Calculated properties

Formula & Symmetry & Functional & Result \\
\hline
ordered GaTe₀.₅S₀.₅ & No. 187 & PBE+D3(BJ) & cell parameter a 3.849 Å; unit-cell parameter c 16.00 Å; density 4.837 g/cm^3; avg. NN distance rNN 2.472 Å; distance from sulfur to the closest atom in its first coordination shell 2.421 Å; maximum distance from S to its first-shell neighbors 2.421 Å \\
CGe₂Si₂Ta & No. 156 & PET-OMAD-S (machine-learned potential) & min. optical phonon freq. at Γ (imag. as negative) 19.77 cm-1 \\
Ti3InN4 & Pm-3m & PBE & ΔEf -0.97 eV/atom \\
C₂NbZr & No. 166 & r2SCAN & density of states N(E) averaged over approximately EF ± 0.2 eV 0.268 states/eV per atom \\